Calculated properties

crystal & symmetry & case & theory & remark & result \\
\hline
HfSn2PtS8 & P3m1, no. 156 & Br dopant on a S site (Br_S) (site 6 of 8), substituted fraction x = 1/24 & rVV10 & doubtful: the moment doesn't fit the electron count, so bands are partly filled on this k-mesh & theoretical widest band gap in the vicinity of the Fermi level 0.386 eV; theoretical highest occupied to lowest unoccupied eigenvalue gap 0.000 eV \\
ScNiZn4 & Pmma & Ta substituting for Sc, 1 in 4 & r2SCAN & - & ΔE_sub 1.7 eV \\